NiPdSi2 (space group P21/m) | r2SCAN | bulk modulus K 173 GPa
ReW7CuSr23O48 (space group No. 1) | r2SCANh | volume 14.6 Å^3/atom
calcium tin telluride Ca3SnTe5 (space group No. 119) | r2SCAN | volume 35.8 Å^3/atom
lead rhenium oxide Pb2Re2O7 (space group No. 227) | r2SCAN | net spin moment 0.36 μB/atom
Sc6As5Se (space group No. 160) | r2SCAN | ρ 4.84 g/cc | energy relative to competing phases 30 meV per atom | atomisation energy per atom 5.06 eV atom⁻¹ | electronic density of states at the Fermi level N(EF) 0.24 per eV per atom
Zn2Br2ClF (space group No. 36) | HSE06 | ΔEf -1.43 eV atom⁻¹
Sr2AuO3 (space group C2/m), (11-2) surface | r2SCAN+rVV10 | ionization potential 4.44 eV
LaYAl2O6 (space group Pmn21) | HSE06 | theoretical energy gap 6.38 eV
sodium bismuth telluride NaBiTe2 (space group No. 15) | r2SCAN+rVV10 | volume 32.6 Å^3/atom
WRuTi7Hf15O48 (space group No. 35) | r2SCAN | ρ 7.94 g/cc | energy relative to competing phases 65 meV per atom | atomisation energy per atom 7.31 eV atom⁻¹
Fe4BSb2 (space group No. 140) | r2SCAN | volume 14.4 Å^3/atom
tin niobium oxide Sn2Nb2O7 (space group No. 12) | HSE06 | volume 14.5 Å^3/atom
BiAlB2O6 (space group No. 148) | r2SCAN | ΔEf -2.48 eV atom⁻¹
strontium magnesium telluride Sr4MgTe5 (space group No. 79) | r2SCAN | ρ 4.70 g/cc | energy relative to competing phases 57 meV per atom | atomisation energy per atom 3.81 eV atom⁻¹
copper indium zirconium sulfide CuInZrS3 (space group No. 62) | r2SCAN | shear modulus μ 22 GPa | Young's modulus E 55 GPa
Co2As2O5 (space group No. 5) | r2SCAN+U | shear modulus μ 7 GPa | Young's modulus E 17 GPa
strontium lead selenide Sr3PbSe4 (space group No. 221) | DD-r2SCANH with spin-orbit coupling | Eg^dir − Eg (DD-r2SCANH) 0.00 eV
magnesium titanium oxide MgTiO3 (space group No. 14), (112) surface | r2SCAN | ionization potential 7.23 eV
calcium antimonide Ca2Sb (space group No. 139) | QSGW with the vertex | vertex-corrected QSGW band gap 0.62 eV | minimum direct band gap from QSGW with vertex corrections 0.83 eV
Ga16BiCa7Se16S16 (space group No. 3) | r2SCANh (remark: the magnetic order is undecided) | net spin moment 0.02 μB/atom
wurtzite MgSe (space group No. 186) | r2SCAN | volume 26.2 Å^3/atom
Fe4SiSb (space group No. 123) | r2SCAN | ΔEf 0.40 eV atom⁻¹
magnesium cadmium oxide MgCd2O3 (space group No. 36), (100) surface | r2SCAN | surface formation energy 1.03 J/m2
Na-Hf-Ta-Bi compound NaHf2Ta5Bi (space group No. 129) | r2SCAN | ΔEf 0.01 eV atom⁻¹